Sc5Pt3 (#193) / r2SCAN+rVV10 / net magnetic moment: 0.00 μB per atom
ordered Sn0.75Ge0.25Te (#160) / Meep, on r2SCAN+rVV10 with the gap of HSE06 / wire-grid extinction ratio at 248 nm: 13.8 dB / wire-grid transmittance at 248 nm: 41 %
K2PdSe2 (#71) / r2SCAN+rVV10 / bulk modulus: 34 GPa
YZr2Ru3 (#164) / r²SCAN / shear modulus: 77 GPa / Young's modulus: 199 GPa
LaZnGa3 (#107) / r²SCAN / density: 6.92 g/cm³ / energy above competing phases: -8 meV/atom / cohesive energy: 3.37 eV/atom / states at Fermi level: 0.25 per eV per atom
Ti3SnN (#221) / r2SCAN, from the optical spectrum / plasma energy of the free electrons: 3.53 eV
Sc2CoCuSn2 (#156) / GGA-PBEsol / net magnetic moment: 0.00 μB per atom
θ-Ni2Si (P63/mmc) / r²SCAN / formation energy: -0.48 eV per atom [observed: Ni2Si (Pnma): formation enthalpy -33.6 kcal/mol (298 K)]
BiIrTe (#198) / r²SCAN / density: 12.40 g/cm³ / energy above competing phases: -84 meV/atom / cohesive energy: 4.18 eV/atom [observed: BiIrTe (pyrite type, Pa-3): density 12.79 g/cm³ (298 K, X-ray density)]
MnFeSi2 (P21) / r2SCAN, quasi-harmonic to first order / mean linear thermal expansion at 300 K by r2SCAN: 10.8 10⁻⁶/K / mean linear thermal expansion from 300 to 1000 K by r2SCAN: 12.1 10⁻⁶/K / mean Grüneisen parameter at 300 K by r2SCAN: 1.83 / thermal pressure coefficient at 300 K by r2SCAN: 5.83 MPa/K
Rb2BaO2 (Pbcn) / PBE0 / static dielectric constant: 12.2
BiSb3Te3 (#166) / r2SCAN+rVV10 (remark: without scattering by electrons; metallic, and in good metals electrons carry most of the heat; the lattice part leaves out scattering by electrons, so may be too high) / mean lattice thermal conductivity with one isotope of each element at 300 K by the Boltzmann equation in r2SCAN: 1.51 W/(m K)